First-principles data

Compound; Symmetry; Case; Theory; Result
Pd2Zn; Cmcm, orthorhombic; pressurized to 8 GPa; DFT-PBEsol; "lattice parameter a 3.599 Å; lattice parameter b 11.43 Å; c-axis length 3.952 Å; crystallographic density D_x 11.37 g/cm³; avg. NN distance r_NN 2.575 Å"
YCoGe2O7; Cmme, orthorhombic; -; PBE+U; "lattice parameter a 7.867 Å; lattice parameter b 13.34 Å; c-axis length 4.766 Å"